First-principles data

Calculations on a pair of neutral N and Zn atoms in vacuum (lowest electronic state found, relative to the separate atoms) with scalar-relativistic r2SCAN (remark: not checked against measurements) yield an interaction energy ΔE_int at 1.5 Å of 1.449 eV, an interaction energy ΔE_int at 1.6 Å of 0.646 eV, an interaction energy ΔE_int at 1.8 Å of -0.302 eV and an interaction energy ΔE_int at 2 Å of -0.482 eV.

Calculations on an isolated pair of neutral Y and Sn atoms (lowest electronic state found, relative to the separate atoms) with scalar-relativistic Hartree-Fock (remark: not checked against measurements) yield an interaction energy ΔE_int at 1.3 Å of 76.19 eV, an interaction energy ΔE_int at 1.4 Å of 53.19 eV, an interaction energy ΔE_int at 1.5 Å of 36.93 eV, an interaction energy ΔE_int at 1.6 Å of 25.66 eV, an interaction energy ΔE_int at 1.8 Å of 12.38 eV and an interaction energy ΔE_int at 2 Å of 5.895 eV.

Calculations on a pair of neutral Cs and W atoms in vacuum (lowest electronic state found, relative to the separate atoms) with scalar-relativistic LDA (remark: not checked against measurements) yield an interaction energy ΔE_int at 0.9 Å of 495.3 eV, an interaction energy ΔE_int at 1 Å of 316.1 eV and an interaction energy ΔE_int at 1.1 Å of 204.9 eV.

With scalar-relativistic Hartree-Fock, we obtain for a pair of neutral Li and Zr atoms in vacuum (lowest electronic state found, relative to the separate atoms) (remark: not checked against measurements) an interaction energy ΔE_int at 2.4 Å of 0.229 eV.